Simulation summary

## methylated a-SiO$_{2}$ (SiOCH model) with 2.8 Si-CH$_{3}$ and 1.4 OH per nm², triethylaluminium adsorbed, 1.45 nm² of surface per supercell
transition-state theory on HSE06-D3(BJ)//r²SCAN+rVV10 results
remark: not checked against measurements; one patch of a glass that a learned potential made; the slab may have a lower form
Arrhenius activation energy E$_{a}$,des for desorption of the intact molecule, T = 250 °C: 1.05 eV
lg(k$_{des}$/s⁻¹), molecular desorption, T = 150 °C: 6.6
lg(k$_{des}$/s⁻¹), molecular desorption, T = 250 °C: 9.1
lg(k$_{des}$/s⁻¹), molecular desorption, T = 350 °C: 10.7
lg(k$_{des}$/s⁻¹), molecular desorption, T = 450 °C: 11.8